Simulation summary

formula	symmetry	system	method	remark	result
aqueous conversion of [Ge(HO2)(OH)5]²⁻ (octahedral, singlet, ligand bound by 1 O, protonated at O) to [Ge(O2)(OH)4]²⁻ (trigonal bipyramidal, singlet, ligand bound by 1 O)	-	balanced by liquid water; ligand, in any protonation state: peroxide	ωB97M-V/SMD//B3LYP-D4 with no outer waters	not checked against measurements	standard-state Gibbs free energy change (25 °C) 23.3 kJ mol⁻¹
Al(CH3CH(CH2)CH3)3 adsorbed on Al/Ni-terminated NiAl(110) precovered with 1.8 (Cp) per nm²	-	1.64 nm² cell	rev-vdW-DF2	an adsorbed state may be short-lived	sum of net atomic Bader charges over the adsorbate -0.14 e; adsorption-induced work function change 0.10 eV; highest unscaled harmonic adsorbate frequency ω_max 3002 cm^-1
bare (111) face of copper	-	reaction AlMe2(OiPr) → AlMe(OiPr)* + Me* (AlMe2(OiPr) = isopropoxodimethylaluminium) at a full inhibitor layer of acetic acid (bound by AcOH → C2H3O2* + ½ H2; 6.7 per nm²), less one molecule per cell,, simulation cell cross-section 1.48 nm²	r2SCAN+rVV10	not checked against measurements; the inhibitors move aside, over an unknown barrier	reaction energy from the separated reactants to the adsorbed products -2.17 eV
bare (001) surface of the monoclinic polymorph of WO3	-	ordered monolayer of the phosphonic acid C11H25O3P (R-PO(OH)2 → RPO3H* + H*, R = undecyl, H* on a surface anion), molecular coverage 1.84 nm⁻², 1 per periodic cell	optB88-vdW on rev-vdW-DF2 geometries	not checked against measurements; protons moved, so the layer isn't quite the equation's product	energy change per molecule on reaction of the gas with the uncoated surface (negative if energy is released) -3.20 eV
the reaction Rh(EtCp)(cod)* + O* → Rh(cyclo[CCH2CH2CHCHCH2CH2CH])(EtCp)* + OH* on Rh(211)	-	cod: 1,5-cyclooctadiene	optB88-vdW//rev-vdW-DF2	the same calculation in rev-vdW-DF2 missed its lab check; the barrier may be far too high, as the path may not begin at the reactant's lowest pose	Ea relative to separately adsorbed reactants 0.96 eV
adsorbed SiH2Cl on the Si-terminated (111) surface of CoSi2 at a preadsorbed Si coverage of 16.1 atoms nm⁻²	-	cell cross-section 1.12 nm^2	r2SCAN+rVV10//rev-vdW-DF2	the same calculation in rev-vdW-DF2 missed its lab check on clean surfaces	formation energy E_f with respect to gaseous SiH4, HCl and H2 -1.62 eV; change in adsorption energy relative to the clean surface (positive = weaker binding) 0.27 eV
densified non-crystalline SiO2	-	one H2 molecule, energetically preferred site in one glass model, centered 2.99 Å from the nearest atom of the unperturbed network, closest approach H–O at 2.69 Å	rev-vdW-DF2 on r2SCAN+rVV10 geometries	not checked against measurements; the glass is a bond-switching model	dissolution energy (referenced to the free gas, negative if favorable) -0.16 eV
HfI4 on hydroxylated anatase TiO2(001) with 4.7 terminal OH per nm²	-	undissociated, 0.78 molecules/nm²	r2SCAN+rVV10	the real surface's reconstruction is left out	shortest interfacial I-Ti bond, adsorbate I to substrate Ti 3.06 angstrom; shortest interfacial Hf-O bond, adsorbate Hf to substrate O 2.06 angstrom; largest Δr(Hf–I) upon adsorption 0.257 angstrom
the gas-phase dissociative electron attachment e⁻ + SiF3(NMe2) → SiF3⁻ + NMe2	-	-	ωB97M-V//ωB97X-D3(BJ)	not checked against measurements	thermochemical onset at 0 K 2.03 eV
N dangling bond (backed by three Ga) with added H near the interface of SiO2 on the polar faces of GaN	-	1.1 Å inside GaN from interface 2, SiO2/GaN on the (000-1) N face	HSE06	one site in one model; a lower structure may be missing; not checked against measurements	H binding energy at fixed charge state q = 0 (free-atom reference, positive = bound) 4.97 eV; H BE w.r.t. isolated atom (Fermi level at GaN VB maximum, positive = bound) 4.97 eV; energy cost of removing the bound H as a free atom with EF at mid-gap of GaN 4.97 eV; binding energy relative to an isolated H atom with the Fermi level at the conduction band minimum of GaN (positive = bound) 3.48 eV
ZrO2	P4_2/nmc	Mo_i defect	r2SCAN	this charge state isn't settled	Bader charge of the Mo atom in charge state +6 2.67 e; Bader charge of the Mo atom in charge state +5 2.40 e; Bader charge of the Mo atom in charge state +3 1.82 e; Bader charge of the Mo atom in charge state +2 1.53 e
Ce-doped m-HfO2 (P21/c), 6.25 cat% Ce	-	film constrained in plane to the (001) net of the polar phase, biaxially strained by +2%, own lowest-energy orientation, alloy modeled by one Hf30Ce2O64 SQS	r2SCAN+rVV10	-	monoclinic angle β 99.5 degrees; average volume per cation 34.97 Å3; in-plane film stress, averaged over the two in-plane directions (tensile > 0) -0.1 GPa
monoclinic HfO2	-	C_i defect, charge +3, spin 1/2, about C1 symmetry, nucleus: O with 4 Hf at 2.10 to 2.26 Å, 3.01 Å from the atom with the most spin	PBEsol on HSE06 geometries	this charge is never the stable one	Fermi contact hyperfine coupling a_iso of ¹⁷O -4.62 MHz; anisotropic part b of the ¹⁷O hyperfine interaction (A∥ = a_iso + 2b) -3.05 MHz; ¹⁷O nuclear quadrupole coupling e²Qq/h -0.73 MHz; ∫(ρ↑ − ρ↓) dV over the atom's Voronoi cell 0.021 electrons
RuAl	Pm-3m	Mg substituting for Al at the (112) antiphase boundary, fault vector 1/2[11-1], slid laterally off the ideal configuration	RPBE on r2SCAN geometries	not checked against measurements	segregation energy at the site closest to the fault plane (negative = bound) -0.456 eV
C	Fd-3m	uniaxial tension along [100] superimposed on a constant hydrostatic pressure of 4 GPa, other stress components relaxed, stress and strain relative to the hydrostatic state	r2SCAN	past the first instability in r2SCAN	interatomic distance for the most elongated C–C neighbor pair under 32.5% tensile strain 1.734 angstrom; interatomic distance for the most elongated C–C neighbor pair under 35% tensile strain 1.753 angstrom; interatomic distance for the most elongated C–C neighbor pair under 37.5% tensile strain 1.773 angstrom; interatomic distance for the most elongated C–C neighbor pair under 40% tensile strain 1.793 angstrom; interatomic distance for the most elongated C–C neighbor pair under 42.5% tensile strain 1.811 angstrom
Ru(0001) surface, no adsorbates or surface termination groups	-	reaction RuCp2 → Ru(C5H5)* + C5H5* (dissociative adsorption), periodic surface cell, 1.01 nm²	r2SCAN+rVV10	-	change in zero-point energy from the separated reactants to the product -0.08 eV
otherwise bromine-covered silicon (001)-(2×1) surface	-	reaction PH3(g) → PH2* + H* (dissociative adsorption) at the two atoms of one dimer (bare Si and bare Si), periodic surface cell, 2.36 nm²	transition-state theory on RPBE//r2SCAN+rVV10	r2SCAN+rVV10 missed its lab check on barriers	log10 of the number of barrier crossings per second per free site from the gas at 1 Torr, 600 °C 2.4; log10 of the number of barrier crossings per second per free site from the gas at 1 Torr, 800 °C 2.4; log10 of the number of barrier crossings per second per free site from the gas at 1 Torr, 1000 °C 2.4; base-10 logarithm of the rate constant (s⁻¹) at 400 °C, with the adsorbed state as the initial state 8.5; base-10 logarithm of the rate constant (s⁻¹) at 600 °C, with the adsorbed state as the initial state 9.5; base-10 logarithm of the rate constant (s⁻¹) at 800 °C, with the adsorbed state as the initial state 10.1
bare TiN(100)	-	reaction [CH3O]* + Hf(NMe2)4 → NMe2* + [CH3O]Hf(NMe2)3 (Hf(NMe2)4 = tetrakis(dimethylamido)hafnium) at a full inhibitor layer of trimethoxy(propyl)silane (bound by Si(nPr)(OMe)3 → SiC5H13O2* + CH3O*; 1.7 per nm²), 1.78 nm² cell, gas at 10 Pa	transition-state theory on r2SCAN+rVV10	not checked against measurements; an unconfirmed saddle; its electronic state is in doubt; other bonds change too; the separated products may be too high; with estimated vibrations	log10(net TOF / s⁻¹) at 150 °C, without competing reactions -10.9; log10(net TOF / s⁻¹) at 250 °C, without competing reactions -10.3; log10(net TOF / s⁻¹) at 350 °C, without competing reactions -9.8
electron-impact ion-pair formation of Co⁺ and S⁻ from gas-phase CoS	-	-	ωB97M-V//ωB97X-D3(BJ)	not checked against measurements; unsure, as CCSD(T) disagrees	thermochemical onset at 0 K 8.76 eV
first intermediate (IM1) of the aqueous Si(OH)2F-OSiH3 + HF reaction (Si–O cleavage, SiO2 cluster model)	-	3 further explicit waters, etchant at 1 mol/L, associative path; at this point: adduct	B3LYP-D4/C-PCM	-	internuclear distance of the scissile Si–O bond to the leaving group 1.659 angstrom
gaseous Al(OMe)3⁺	-	doublet, rearranged, cation of: trimethoxoaluminium	ωB97X-D3(BJ)	-	shortest aluminum–oxygen distance 1.627 angstrom
half-Heusler MgAuSn	F-43m	r2SCAN structure	r2SCAN + Boltzmann transport with a constant mean free path	this method missed its lab check	ordinary RH at 295 K (low-field limit, negative if electron-like) 2.24 ×10⁻¹⁰ m³/C
vapor-phase SiH2 insertion into a bond of PtCl2(CO)2 producing Pt(SiH2Cl)Cl(CO)2	-	-	CCSD(T)//ωB97X-D3(BJ)	the same calculation in ωB97M-V missed its lab check on transition metals' reaction enthalpies	reaction enthalpy ΔHr (298 K) -346.0 kJ mol⁻¹
an isolated pair of neutral P and Zn atoms	-	lowest electronic state found, relative to the separate atoms	scalar-relativistic Hartree-Fock	not checked against measurements	interatomic potential energy U(r) at r = 1.8 Å 2.996 eV; interatomic potential energy U(r) at r = 2 Å 1.085 eV; interatomic potential energy U(r) at r = 2.2 Å 0.317 eV
LiB	P6_3/mmc	-	HSE06	not checked against measurements; the lattice has imaginary phonons at 295 K in one or more functionals	Sharvin conductance per unit area through the (0001) plane 0.726 ×10¹⁵ S/m²; Sharvin conductance per unit area through the (10-10) plane 0.201 ×10¹⁵ S/m²; Sharvin conductance per unit area through the (11-20) plane 0.205 ×10¹⁵ S/m²; Sharvin conductance per unit area through the (10-11) plane 0.549 ×10¹⁵ S/m²; orientation-averaged ballistic conductance per unit area 0.411 ×10¹⁵ S/m²
reduced-density amorphous InGaZnO4 (ρ = 4.75 g cm⁻³)	-	O atom (neighbours Zn at 1.89 Å (which has 3 O), Ga at 1.92 Å (4 O), Ga at 2.13 Å (5 O), In at 2.22 Å (5 O); 1.81 Å from the defect) at an O vacancy (charge +2; the missing O was bonded to 1 In, 1 Ga and 2 Zn; nearest metals Zn at 2.0 Å, Ga at 2.1 Å, Zn at 2.1 Å, In at 2.9 Å and Zn at 3.1 Å), smeared by 1 eV, energy axis anchored to the peak position measured for ZnO	r2SCAN with a full core hole	not checked against measurements; a learned potential made the glass	X-ray absorption cross-section σ at O K-edge peak 1 of 3 1.30 Mb; O K-edge XAS peak cross-section (peak 2 of 3) 0.87 Mb; O K-edge absorption cross section at the 3rd of 3 peaks 0.47 Mb
amorphous In-Ga-Zn oxide (In:Ga:Zn = 4:2:3)	-	O atom (bonded to 4 In; 3.96 Å from the defect) at interstitial H (charge -1; as a hydroxyl; nearest metals Zn at 2.4 Å, Zn at 2.4 Å, Ga at 2.5 Å, Zn at 2.6 Å and Ga at 2.8 Å)	r2SCAN	such values missed their lab check; a learned potential made the glass; it may ionize in a larger cell; metals trap two of the electrons, and in HSE06 such forms are almost never as stable as charge +1	¹⁷O quadrupole coupling C_Q (eQV_zz/h) 2.84 MHz; EFG asymmetry parameter η 0.57
O-site N dopant in a-Ga2O3	-	on the site of a host O formerly bound to Ga (1.86 Å), Ga (1.94 Å), Ga (2.05 Å) and Ga (2.08 Å)	r2SCAN	a learned potential made the glass; not checked against measurements, and a related check on crystals missed; the RPA puts such levels lower in energy; one site in one model	(1+/1−) CTL below the CBM 1.14 eV
α-Al2O3	-	S_O defect, total spin moment of 1 μB in the +1 charge state and 0 μB in the 0 charge state	HSE06	one charge is never the lowest (negative U); such energies were too low in their lab check	Eem for electron capture at q = +1 (vertical, if radiative) 5.11 eV; vertical defect-to-conduction-band transition energy, initial charge 0 7.49 eV; vertical emission energy for radiative capture of a hole by the defect in charge state 0 0.63 eV; vertical photoionisation energy for hole release from charge state +1 3.00 eV
Si dangling bond (backed by two Ge and one O) with As in place of the Si near the interface of HfO2/SiO2 on Si0.75Ge0.25(001) strained to Si	-	d = 0.4 Å from interface 4 into Si0.75Ge0.25, lower Si0.75Ge0.25(001)/SiO2 interface	HSE06	one site in one model	spin-only total magnetic moment of the supercell, charge state 0 0.00 μ_B; As–O bond length, the shortest bond of the As atom, in charge state 0 1.788 angstrom; atomic charge of As in the intrinsic atomic orbital basis, charge state 0 0.43 e
AbA BcB AbA BcB AbA polytype of 5-layer MoSe2	-	anion positions in capital letters, lowest atomic plane first	HSE06-D3(BJ) on r2SCAN+rVV10 geometries	not checked against measurements	change in electrostatic potential from the bottom vacuum to the top vacuum 0.0 mV; P_2D (out of plane, positive upward) 0.000 pC/m
TiN(001)/a-Ta2O5/TiN(001) stack with 5.2 additional O atoms per nm²	-	at interface 1	HSE06	one small model of the interface; this method failed its lab check	oxide conduction band minimum relative to the Fermi level 1.35 eV